Compound, Symmetry, Functional, Result
SmCdSn, Pnma, GGA-PBEsol, ΔH_f -0.58 eV/atom
TaSBr, P-3m1, HSE06+D3, calculated E_gap 0.44 eV
Ti2Hg2O, P-3m1, r²SCAN, magnetic moment 0.00 μB/atom
NaLuSnO4, Pnma, HSE06, calculated smallest direct gap 3.64 eV